C₈Si₅W₃ (Cm), Al-for-Si substitution (site 5 of 5), 1 in 10; HSE06 hybrid DFT; DOS within ~0.4 eV of E_F 0.119 states/eV per atom
A15 Mo3Al (Pm-3n); WC; DOS within ~0.4 eV of E_F 0.456 states/eV per atom
Mg₅Y₆Bi intermetallic (Immm), neutral Bi antisite on the Mg site (site 1 of 3), 24-atom cell; r2SCAN meta-GGA; DOS within ~0.4 eV of E_F 0.677 states/eV per atom
NbVMo6 (P4/mmm), Ta substituting for Nb, 1 in 4; WC; DOS within ~0.4 eV of E_F 0.556 states/eV per atom
Ge₃Se₂TeY₆ (C2/m), neutral Y vacancy (next to 3 Ge, 2 Se and 1 Te), 36-atom cell; DFT (PBEsol); DOS within ~0.4 eV of E_F 0.364 states/eV per atom
Ca₃PdZn₈ intermetallic (C2/m), Cd-for-Ca substitution (16-fold site), 1 in 9; optPBE-vdW; DOS within ~0.4 eV of E_F 0.413 states/eV per atom
titanium rhodium phosphide (TiRhP) (P31m), Se-for-P substitution (next to 6 Rh and 3 Ti), 1 in 9; DFT (PBEsol); DOS within ~0.4 eV of E_F 0.647 states/eV per atom
Y2HfP3 (I4/mmm), neutral Hf vacancy, 30-atom cell; HSE06 hybrid DFT; DOS within ~0.4 eV of E_F 0.121 states/eV per atom
Pt₂Ag intermetallic (P3); HSE06 hybrid DFT; DOS within ~0.4 eV of E_F 0.551 states/eV per atom
barium iridium phosphide (BaIr₈P₄) (P1̄); DFT-LDA; DOS within ~0.4 eV of E_F 0.437 states/eV per atom
B₃C₃Si₄Ti₁₀ (P2/m); r2SCAN meta-GGA; DOS within ~0.4 eV of E_F 0.306 states/eV per atom; formation energy referenced to the R3̄m phases of Ti₅C₃Si₂ and Ti₅B₃Si₂ -11.55 meV atom⁻¹
L12 Pt₃Ti (Pm3̄m), Zr-for-Pt substitution, 3.7% Zr; HSE06 hybrid DFT; DOS within ~0.4 eV of E_F 0.357 states/eV per atom
Zr₂V₃Cr intermetallic (R3̄m), Ta-for-vanadium substitution, 1 in 12; r2SCAN meta-GGA; DOS within ~0.4 eV of E_F 1.336 states/eV per atom
zirconium nitride (Zr₄N₃) (P1̄); optPBE-vdW; DOS within ~0.4 eV of E_F 0.390 states/eV per atom
ZnV2O4 (I41/amd), Mo substituting for V, 1 in 8; HSE06 hybrid DFT (remark: doubtful: the cell isn't fully relaxed); DOS within ~0.4 eV of E_F 0.001 states/eV per atom; total magnetization of the cell 1 Bohr magnetons; maximum local spin moment 1.816 Bohr magnetons
manganese copper telluride (MnCu₃Te₄) (P4̄3m), neutral Cu antisite on the Mn site, 32-atom cell; DFT (PBEsol); DOS within ~0.4 eV of E_F 0.587 states/eV per atom; near-E_F spin polarization 11.55 %; maximum local spin moment 3.118 Bohr magnetons